[r2SCAN+rVV10] one Cr atom on free-standing monolayer 1H-MoSe2 with O in place of one Se of the upper face, where it lands from below (remark: this method missed its lab check): vertical displacement from the sheet midplane, upward positive = -3.32 angstrom
[r2SCAN on HSE06 geometries] diamond cubic Si (space group Fd-3m), vacancy of Si next to a vacancy of Si, charge +1, spin 1/2, about C2h symmetry, nucleus: Si with 3 Si at 2.33 to 2.34 Å, with the most spin, mean of 2 alike (remark: the ground state is unsure; not the lowest state that a search found): net unpaired spin inside the atomic Voronoi polyhedron = 0.359 electrons